{"formula": "SrAgSn", "sg": "P-6m2", "xc": "HSE", "calculated energy gap [eV]": 0.0}
{"formula": "Ga4Pd2Sc3", "sg": "P-6, No. 174", "xc": "HSE", "calculated energy gap [eV]": 0.0}
{"formula": "NbHfPb2O6", "sg": "I4/mmm, No. 139", "xc": "DFT-LDA", "calculated energy gap [eV]": 0.0}
{"formula": "Sc2CuInO5", "sg": "P3m1", "xc": "BLYP", "calculated energy gap [eV]": 0.0}
{"formula": "Ni2Nb", "sg": "Fd-3m, No. 227", "xc": "LDA+SOC", "calculated energy gap [eV]": 0.0}
{"formula": "C14H4S12", "sg": "P-1, No. 2", "case": "under 6 GPa", "xc": "r2SCAN+D3(BJ)-ATM", "calculated energy gap [eV]": 0.7}
{"formula": "Al6MnBa", "sg": "P4/mmm, No. 123", "xc": "HSE", "remark": "doubtful: it relaxed to a cell whose proportions differ from the given one's by over 8%", "calculated energy gap [eV]": 0.0}
{"formula": "Ga3Co4Cr", "sg": "P4/mmm, No. 123", "case": "under 4 GPa", "xc": "HISS", "calculated energy gap [eV]": 0.0}
{"formula": "AlInS2", "sg": "C2/c, No. 15", "xc": "vdW-DF-C09", "remark": "doubtful: the gap is so narrow that the bands may be crossed or inverted", "calculated energy gap [eV]": 0.1}
{"formula": "Cd3PbSe2S2", "sg": "P1, No. 1", "case": "P1-ordered, unlike-pair fraction 68%", "xc": "HSE", "calculated energy gap [eV]": 2.0}
{"formula": "AsTe2", "sg": "P-3m1", "xc": "HSE", "calculated energy gap [eV]": 0.0}
{"formula": "D1a Ni4W", "case": "(110) plane strained biaxially by +1.5%", "xc": "GGA-PBEsol", "calculated energy gap [eV]": 0.0}